First-principles data

r2SCAN gives the (100) surface of LiBaGaP2 [C2/m] (10.8 Å film) an electron affinity χ of 2.53 eV.